Computed values

zb-AlGaN2 layer (thickness d = 20 µm, doping N = 5.5 × 10¹⁵ cm⁻³)
functional: PBE bands corrected to HSE06 with PBE electron-phonon scattering, in an energy-diffusion equation
E(α_n = 10⁴ cm⁻¹): 3.75 MV/cm